Formula & Symmetry & Functional & Result \\
\hline
La₃MnGaSe₇ & P6₃ & r²SCAN+rVV10 & electron effective mass 4.20 mₑ \\
Ir₂TiSi & Cmcm & DFT (r2SCAN) & Fermi-level density of states g(EF) in the presence of SOC 0.34 per eV per atom; E_coh (SOC) 6.38 eV/atom \\
C₇H₅Cl₃O & P2₁/c & r²SCAN+rVV10 shifted to the HSE06 gap & refractive index extrapolated to infinite wavelength 1.79; ε_inf 3.20; RI at 589 nm 1.83; birefringence in the long-wavelength limit 0.274; Δn at 589 nm 0.306; Abbe value 25 \\
TiSnO3 & I4/m & r²SCAN+rVV10 & volumetric mass density 5.06 g/cm^3 \\
Mg₁₇InAl₁₁ & Cm & DFT (r2SCAN) & plasma frequency ωp 4.39 eV; r.m.s. Fermi speed 6.76 ×10⁵ m/s; ρ0λ product 18.8 ×10⁻¹⁶ Ω m²; minimum plasma frequency 4.33 eV; maximum plasma frequency 4.44 eV; best-axis ρλ 18.6 ×10⁻¹⁶ Ω m² \\
AgScF₅ & Immm & DFT (r2SCAN) & n-type DOS effective mass 13 mₑ; effective density of states in the conduction band at 300 K 1.1e+21 per cm³; separation between the lowest conduction band and the next one of the same spin 4.37 eV; mh* 2.5 mₑ; mh* (DOS) 7.2 mₑ; effective valence band density of states (300 K) 4.8e+20 per cm³ \\
KNaGdTaO₅ & P4/nmm & DFT (r2SCAN) & electron effective mass 0.92 mₑ \\
Ba₂Al₆O₁₁ & Pnnm & hybrid DFT (HSE06) & calculated energy gap 6.0 eV \\
SrV₄S₇ & P2₁/c & DFT (r2SCAN) & total magnetic moment per atom 0.0 μ_B/atom \\
Pb₂ZnCoO₆ & R3 & hybrid DFT (HSE06) & calculated Eg (direct) 0.33 eV \\
Mo2RhPt6 & C2/m & DFT (r2SCAN) & Im ε_inter at ħω = 3 eV 24; Im ε_inter at ħω = 5 eV 6.8 \\
Mg₂Rh₃Al₉ & C2/c & DFT (r2SCAN) & resistivity × MFP, worst axis 38.2 ×10⁻¹⁶ Ω m² \\
ZnInF₅·7H₂O & P1̄ & r²SCAN+rVV10 & minimum O–H interatomic distance 0.97 Å; minimum H–F interatomic distance 1.60 Å; minimum Zn–O interatomic distance 2.03 Å; minimum In–F interatomic distance 2.06 Å \\
Nb5AlP2 & I4/mcm & DFT (r2SCAN) & V/N 16 A^3/atom \\
ZnInGa₅ & P4/mmm & DFT (r2SCAN) & resistivity × MFP, worst axis 9.08 ×10⁻¹⁶ Ω m² \\
Ni5Pd2Pt2 & C2/m & DFT (r2SCAN) & plasma frequency ωp 5.45 eV; r.m.s. Fermi speed 3.65 ×10⁵ m/s; ρ0λ product 8.45 ×10⁻¹⁶ Ω m²; minimum plasma frequency 5.30 eV; maximum plasma frequency 5.68 eV; best-axis ρλ 7.85 ×10⁻¹⁶ Ω m² \\
Y₃CuAl₃Sn₂ & P6̄2m & DFT (r2SCAN) & bulk modulus 78 GPa \\
Pd₃ScS₄ & Pm3̄n & DFT (r2SCAN) & 4d orbital population per Pd atom (occupied states) 8.9; EF-referenced center of mass of the occupied Pd 4d partial DOS -3.56 eV; 3d orbital population per Sc atom (occupied states) 1.5; EF-referenced center of mass of the occupied Sc 3d partial DOS -3.76 eV; 3p orbital population per S atom (occupied states) 4.6; EF-referenced center of mass of the occupied S 3p partial DOS -4.70 eV \\
MgNiF₅ & C2/c & r²SCAN+U & mean Mg Bader volume 4.7 Å3; mean Ni Bader volume 7.0 Å3; mean F Bader volume 13.8 Å3 \\
C20H40CuN6O8 & P-1 & r²SCAN+rVV10 & hole effective mass along b 4.9 mₑ; hole effective mass perpendicular to the bc plane 25 mₑ \\
BaMgSn₃ & I4̄m2 & DFT (r2SCAN) & elastic stiffness C11 42.7 GPa; elastic stiffness C12 35.0 GPa; elastic stiffness C13 35.4 GPa; elastic stiffness C33 52.1 GPa; elastic stiffness C44 4.2 GPa; elastic stiffness C66 11.7 GPa \\
Cs₂MnZr₃O₈ & R3m & r²SCAN+U & mean net atomic charge of Cs from Bader analysis 0.87 e; mean net atomic charge of Mn from Bader analysis 1.50 e; mean net atomic charge of Zr from Bader analysis 2.62 e; mean net atomic charge of O from Bader analysis -1.39 e \\
ScInS3 & Cmc21 & r²SCAN + SOC & r2SCAN band gap with spin-orbit coupling 1.99 eV \\
ordered Cs₀.₅K₀.₅GaCl₄ & R3̄ & r²SCAN+rVV10 & V/N 30 A^3/atom \\